Simulation summary

| crystal | symmetry | functional | result |
|---|---|---|---|
| O6SiTeZn | P-31c | DFT-r2SCAN | electrons per atom (filled shells, Zn 3d) 10; band centre from the valence band top (filled shells, Zn 3d) -3.78 eV; electrons per atom (filled shells, Si 3p) 0.8; band centre from the valence band top (filled shells, Si 3p) -4.85 eV; electrons per atom (filled shells, Te 5s) 0.7; band centre from the valence band top (filled shells, Te 5s) -9.69 eV |
| Ba3GeMgN4 | Pnna | DFT-r2SCAN | electrons per atom (filled shells, N 2p) 4.6; band centre from the valence band top (filled shells, N 2p) -1.59 eV |
| AgAlS4Sn | Imma | DFT-r2SCAN | electrons per atom (filled shells, S 3p) 4.7; band centre from the valence band top (filled shells, S 3p) -2.83 eV |
| Ca2PtAl4Ge2 | I4/mmm | DFT-r2SCAN | electrons per atom (filled shells, Ge 4p) 3.6; band centre from the Fermi level (filled shells, Ge 4p) -3.00 eV |
| Ca2FeLiN2 | P4_2/mnm | DFT-r2SCAN | electrons per atom (filled shells, Fe 3d) 6.5; band centre from the valence band top (filled shells, Fe 3d) -2.04 eV; electrons per atom (filled shells, N 2p) 4.7; band centre from the valence band top (filled shells, N 2p) -2.39 eV |
| La3Pd2AgIn3 | P-62m | DFT-r2SCAN | electrons per atom (filled shells, Ag 4d) 9.7; band centre from the Fermi level (filled shells, Ag 4d) -5.31 eV; electrons per atom (filled shells, In 5s) 1.2; band centre from the Fermi level (filled shells, In 5s) -5.43 eV; electrons per atom (filled shells, In 5p) 2.1; band centre from the Fermi level (filled shells, In 5p) -1.93 eV |
| Br6HgPuTl | P-31c | r2SCAN+U | electrons per atom (filled shells, Tl 6s) 2.0; band centre from the valence band top (filled shells, Tl 6s) -3.65 eV; electrons per atom (filled shells, Tl 6p) 0.7; electrons per atom (filled shells, Hg 5d) 10; band centre from the valence band top (filled shells, Hg 5d) -5.96 eV; electrons per atom (filled shells, Pu 6d) 1.8 |
| Cu3Ni7 | C2/m | DFT-r2SCAN | electrons per atom (filled shells, Ni 3d) 8.9; band centre from the Fermi level (filled shells, Ni 3d) -1.97 eV; electrons per atom (filled shells, Cu 3d) 9.7; band centre from the Fermi level (filled shells, Cu 3d) -3.10 eV |
| MoNaO8PuS | I-4 | r2SCAN+U | electrons per atom (filled shells, S 3p) 1.2; band centre from the valence band top (filled shells, S 3p) -8.44 eV; electrons per atom (filled shells, O 2p) 4.8; band centre from the valence band top (filled shells, O 2p) -4.58 eV |
| La2Rh3PdP4 | P-4m2 | DFT-r2SCAN | electrons per atom (filled shells, Pd 4d) 9.2; band centre from the Fermi level (filled shells, Pd 4d) -3.67 eV; electrons per atom (filled shells, P 3p) 3.5; band centre from the Fermi level (filled shells, P 3p) -4.26 eV |
| C2Zr3 | R-3m | DFT-r2SCAN | electrons per atom (filled shells, Zr 4d) 2.8; electrons per atom (filled shells, C 2p) 3.3; band centre from the Fermi level (filled shells, C 2p) -3.21 eV |
| Sc5Mg4Co2 | Pbam | DFT-r2SCAN | electrons per atom (filled shells, Sc 3d) 2.0; band centre from the Fermi level (filled shells, Sc 3d) -1.23 eV; electrons per atom (filled shells, Co 3d) 8.0; band centre from the Fermi level (filled shells, Co 3d) -1.75 eV |
| Cl8Fr6Ra | Fm-3m | r2SCAN+rVV10 | electrons per atom (filled shells, Cl 3p) 5.8; band centre from the valence band top (filled shells, Cl 3p) -0.44 eV |
| Sc3VO | P4/mmm | DFT-r2SCAN | electrons per atom (filled shells, Sc 3d) 1.8; band centre from the Fermi level (filled shells, Sc 3d) -1.64 eV; electrons per atom (filled shells, V 3d) 3.8; band centre from the Fermi level (filled shells, V 3d) -1.31 eV; electrons per atom (filled shells, O 2p) 5.0; band centre from the Fermi level (filled shells, O 2p) -6.75 eV |
| GaIrNiTi | I-4m2 | DFT-r2SCAN | electrons per atom (filled shells, Ga 4s) 1.2; band centre from the Fermi level (filled shells, Ga 4s) -7.94 eV; electrons per atom (filled shells, Ga 4p) 2.6; band centre from the Fermi level (filled shells, Ga 4p) -4.16 eV |
| Y2CuN | Cmcm | DFT-r2SCAN | electrons per atom (filled shells, Y 4d) 1.9; band centre from the Fermi level (filled shells, Y 4d) -2.50 eV; electrons per atom (filled shells, Cu 3d) 9.7; band centre from the Fermi level (filled shells, Cu 3d) -3.17 eV; electrons per atom (filled shells, N 2p) 4.1; band centre from the Fermi level (filled shells, N 2p) -3.55 eV |